Calculated properties

transition-state structure for F diffusing into ScSi(010) (Sc termination), axes c < a < b, the most weakly bound atom of an adsorbed layer of 10.3 F atoms/nm² (6 per cell), with the others left on the surface, between its most stable site up to 2.15 Å deep and that 2.15 to 4.3 Å deep / rev-vdW-DF2 (remark: a whole plane shifted sideways, so it may depend on the slab's size; the saddle leads to a state with a displaced host atom; the saddle leads to a state with another adatom moved) / vibrational frequency of F in the fixed host (lower of two modes across the path) 308 cm⁻¹ / vibrational frequency of F in the fixed host (higher of two modes across the path) 380 cm⁻¹
transition state for diffusion of F into the Ru/Si-terminated CsCl-type RuSi(110) surface, the most weakly bound atom of an adsorbed layer of 5.5 F atoms/nm² (4 per cell), with the others left on the surface, between its most stable site on the surface and that 2.15 to 4.3 Å deep / rev-vdW-DF2 (remark: the saddle leads to a state with a displaced host atom; the saddle leads to a state with another adatom moved) / vibrational frequency of F in the fixed host (lower of two modes across the path) 269 cm⁻¹ / vibrational frequency of F in the fixed host (higher of two modes across the path) 324 cm⁻¹
an extra F atom in amorphous Ru70Ta30, in one cell, at the most stable site, with nearby atoms Ta 2.08, Ta 2.10, Ru 2.33, Ru 2.35 Å away / r2SCAN (remark: a learned potential made the glass) / vibrational frequency of F in the fixed host (lowest of three modes) 152 cm⁻¹ / vibrational frequency of F in the fixed host (middle of three modes) 292 cm⁻¹ / vibrational frequency of F in the fixed host (highest of three modes) 429 cm⁻¹
atomic F on the Si-terminated C49-TiSi2(021) surface, axes a < c < b, the most weakly bound atom of an adsorbed layer of 9.8 F atoms/nm² (8 per cell), with the others left on the surface, most stable site / rev-vdW-DF2 (remark: the real surface would probably be partly covered by its own adatoms) / vibrational frequency of F in the fixed host (lowest of three modes) 241 cm⁻¹ / vibrational frequency of F in the fixed host (middle of three modes) 308 cm⁻¹ / vibrational frequency of F in the fixed host (highest of three modes) 488 cm⁻¹